DFT results

crystal, case, functional, remark, result
interstitial H near the interface of amorphous Al2O3 on amorphous InGa3Zn2O8, "0.6 Å into the amorphous Al2O3 from interface 1, bonded to 1 O at charge +1, bonded to 2 O at charge -1", HSE06 hybrid DFT, "one site in one model; one charge is only metastable; the H stays a proton, with its electrons on the stack's own atoms; this method missed its lab check", "(+1/0) charge transition level above the VBM of amorphous InGa3Zn2O8 5.21 eV; separation between the amorphous InGa3Zn2O8 conduction-band edge and the +1/0 trap level, EC − Et -2.35 eV; (+1/0) charge transition level above the VBM of amorphous Al2O3 4.93 eV; separation between the amorphous Al2O3 conduction-band edge and the +1/0 trap level, EC − Et 0.50 eV; (+1/-1) charge transition level above the VBM of amorphous InGa3Zn2O8 3.61 eV; separation between the amorphous InGa3Zn2O8 conduction-band edge and the +1/-1 trap level, EC − Et -0.75 eV"
oxygen-vacancy–nitrogen complex near the interface of an amorphous HfO2 film on amorphous InGa3Zn2O8, at a depth of 2.5 Å in amorphous InGa3Zn2O8 from interface 1, TASK, one site in one model; a metastable level in HSE06; includes a wider rearrangement of the stack; its depth differs with its charge; the same calculation in HSE06 missed its lab check, (+4/+3) charge transition level above the VBM of amorphous InGa3Zn2O8 1.49 eV